According to PBEsol, a 2D sheet of ordered HfSeTe0.25S0.75 has an energy of formation of -1.35 eV per atom. According to PBEsol, lithium iridium molybdenum oxide (Li2IrMoO6) [R3] has a computed band gap of 0.00 eV. According to LDA, NbSiC2 [P3m1] (P3m1 configuration, 12% heteroatomic pairs) (remark: doubtful: it includes the strain energy of another functional's geometry) has an energy of formation of -0.01 eV per atom. According to r2SCAN, rock salt RbBr (1 GPa) has a mean electron mass of 0.38 electron masses. At the SevenNet-l3i5 (machine-learned potential) level, TiNbCSi [R3m] (5 GPa) shows a volume of 13.1 Å³ per atom. At the r2SCAN+D3(BJ) level, ordered SnS1.5Se0.5 [P-3m1] (fixed Mo2S3Se cell) shows a mean distance to the nearest neighbour of 2.526 Å and a mean distance from the Sn site to its 6 nearest neighbours of 2.548 Å. According to PBEsol, hafnium tantalum niobium carbide (HfTa2NbC4) [I4/mmm] has a density of states within about 0.2 eV of the Fermi level of 0.286 states/eV per atom. According to PBE+D3(BJ), 1T-HfS2 ((0001) plane strained biaxially by -1.5%) has a mean electron mass of 0.49 electron masses. At the WC level, a 2D sheet of InSbSeTe2 (remark: doubtful) shows an electron affinity of 4.87 eV. According to PBE+D3(BJ), Ca6SnGeO2 [P4/mmm] (+2.4% biaxial strain in the (001) plane) has a computed band gap of 0.00 eV. At the vdW-DF-cx level, titanium molybdenum selenide (TiMo3Se8) [P-6m2] shows a volume of 20.3 Å³ per atom. According to PBEsol, yttrium scandium indium nitride (YSc2In2N5) [R3m] has a computed smallest direct gap of 1.067 eV. At the revPBE level, ordered VTa0.5Nb0.5Se4 [C2/m] shows a computed band gap of 0.00 eV. According to PBE, rock salt ScN [Fm-3m] ((001) plane strained biaxially by +1.5%) has a lowest optical phonon at the zone centre (negative if imaginary) of 235.9 cm⁻¹. According to MACE-MPA-0 (machine-learned potential), indium scandium oxide (In3ScO6) [R32] has a transverse speed of sound in a polycrystal of 3.221 km/s and an elastic Debye temperature of 457.4 K. According to PBEsol, MgGeN2 [P21/c] ((010) plane strained biaxially by -2%) has an energy relative to the unstrained cell of 6.047 meV/atom and a mean in-plane stress, positive in tension of -3.498 GPa.